First-principles data

Within HSE06 on r²SCAN geometries, a Ga atom (bonded to 4 O; 1.66 Å from the defect) at an O vacancy with one H 4.3 Å away (charge -1; as H on metal; the missing O was bonded to 1 In and 2 Ga; the metals nearest to the vacant site are Ga at 1.6 Å, Ga at 1.7 Å, In at 1.8 Å, Ga at 2.7 Å and Ga at 4.2 Å) in amorphous indium gallium oxide with an atomic In:Ga ratio of 1:1 (remark: such values missed their lab check; a learned potential made the glass; metals trap two of the electrons, and in HSE06 such forms are almost never as stable as charge +1) is found to have a gallium-71 quadrupolar coupling C_Q of -15.0 MHz.